Simulation summary

Ta2W2Cu (I4/mmm) by HSE (remark: without LO-TO splitting) -> highest zone-center phonon 205 cm⁻¹